Computed values

MgSn5O6 in P4mm
functional: PBEsol+D3(BJ)
remark: doubtful: it includes the strain energy of another functional's geometry
formation energy per atom: -1.5 eV/atom

barium gold indium silicide Ba2Au4InSi3 in P-4m2
functional: r2SCAN
formation energy per atom: -0.5 eV/atom

iron nickel palladium antimonide FeNi4PdSb in P4/mmm
functional: optPBE-vdW
remark: doubtful: it includes the strain energy of another functional's geometry
formation energy per atom: 0.0 eV/atom

HfSr3GeO7 in I4mm
functional: SCAN
remark: doubtful: it includes the strain energy of another functional's geometry
formation energy per atom: -3.1 eV/atom

PbGe4Se3Te2 in I4mm
functional: PBEsol
formation energy per atom: -0.2 eV/atom

CH7P7S4 in Pc
functional: r2SCAN+D3(BJ)
formation energy per atom: 0.0 eV/atom

Nb4WCr3N4 in Amm2
functional: PBEsol
formation energy per atom: -0.9 eV/atom

intermetallic HfTi2Ga4 in Immm
functional: SG4
formation energy per atom: -0.5 eV/atom

InB3N2P2 in Pmm2
functional: rev-vdW-DF2
formation energy per atom: 0.0 eV/atom

intermetallic Ta5Ru in C2/m
functional: MACE-MPA-0 (machine-learned potential)
formation energy per atom: -0.2 eV/atom

Ga2CuAgO4 in P-6m2
functional: HSE06
formation energy per atom: -1.4 eV/atom

indium aluminum arsenide In3Al2As5 in C2/m
functional: PBEsol
formation energy per atom: -0.1 eV/atom

platinum cadmium silicide Pt5CdSi in P4/mmm
functional: PBEsol
formation energy per atom: -0.4 eV/atom

intermetallic Sn3Pb in I-42d
functional: PBEsol
formation energy per atom: 0.0 eV/atom

titanium tin telluride TiSn2Te6 in R-3
functional: rev-vdW-DF2
formation energy per atom: -0.3 eV/atom

lithium silver aluminum selenide LiAgAl2Se4 in I-4
functional: PBEsol
formation energy per atom: -0.8 eV/atom

intermetallic FeSn2 in Fddd, spin-polarized, FM
functional: AM05
remark: doubtful: it includes the strain energy of another functional's geometry
formation energy per atom: 0.0 eV/atom

Ba2SbTaO6 in C2/m
functional: BLYP
remark: doubtful: it includes the strain energy of another functional's geometry
formation energy per atom: -2.7 eV/atom

intermetallic Pd2Ga3 in P63/mmc
functional: PET-OMat-S (machine-learned potential)
formation energy per atom: -0.4 eV/atom

Rb2BaZn2S4 in P-1, P-1 order with 25% unlike pairs
functional: PBEsol
remark: doubtful: it relaxed to a cell whose proportions differ from the given one's by over 8%
formation energy per atom: -1.2 eV/atom

cesium lead bromide CsPbBr3 in R-3c
functional: HSE06
formation energy per atom: -1.5 eV/atom

intermetallic CoRh6Ni in I4/mmm
functional: PET-OMat-S (machine-learned potential)
formation energy per atom: 0.0 eV/atom

Ni2CuAl5 in Imm2
functional: rMS-RPBEl
remark: doubtful: it includes the strain energy of another functional's geometry
formation energy per atom: -0.3 eV/atom

intermetallic CrNiSn in F-43m
functional: PBEsol
remark: not the ground state
formation energy per atom: 0.1 eV/atom

yttrium molybdenum carbide Y2Mo2C3 in C2/m
functional: TPSS
remark: doubtful: it includes the strain energy of another functional's geometry
formation energy per atom: -0.5 eV/atom

magnesium cadmium cobalt oxide Mg2CdCo2O5 in P1
functional: PBE+U
formation energy per atom: -1.9 eV/atom

Sn2Si5C4Ge3 in R3m
functional: LDA
remark: doubtful: it includes the strain energy of another functional's geometry
formation energy per atom: 0.4 eV/atom

ruthenium iridium oxide RuIrO4 in Pmn21
functional: r2SCAN
formation energy per atom: -1.1 eV/atom

Sn4HgS2Te3 in I4/mmm
functional: r2SCAN
formation energy per atom: -0.3 eV/atom

lanthanum nickel germanide La3Ni2Ge2 in Immm
functional: HSE06
formation energy per atom: -0.7 eV/atom

TaSrAsO6 in P312
functional: RPA@r2SCAN
formation energy per atom: -2.6 eV/atom

Cu3AsTe4 in I-42m
functional: HSE06
remark: doubtful: it includes the strain energy of another functional's geometry
formation energy per atom: -0.1 eV/atom